formula & case & functional & remark & result \\
\hline
hydroxylated (111) surface of bixbyite Y$_2$O$_3$ with 3.1 bridging OH groups per nm², following adsorption of 1.0 HF per nm² & cell area 1.94 nm² & r²SCAN+rVV10 & from a provisional projection & mean ICOHP of the intact O–Y back bonds before modification, for surface O bonded to 1 H of the added atoms -4.39 eV; ⟨ICOHP⟩ of intact O–Y backbonds, after modification, surface O with 1 added H -2.41 eV \\
a-In-Zn-O (cation ratio In:Zn = 1:1) & O atom (neighbours Zn at 1.96 Å (which has 4 O), Zn at 2.02 Å (4 O), In at 2.26 Å (5 O), In at 2.27 Å (6 O); 2.52 Å from the defect) at an O vacancy (charge +2; the missing O was bonded to 2 In and 1 Zn; nearest metals In at 2.1 Å, Zn at 2.2 Å, In at 2.3 Å, Zn at 2.9 Å and In at 2.9 Å) & LAK with a full core hole on r²SCAN geometries & such values missed their lab check; a learned potential made the glass & defect-induced shift of the same atom's O K-edge onset -0.32 eV; O K-edge XAS spectral centroid relative to that of the same atom in the absence of the defect -0.17 eV \\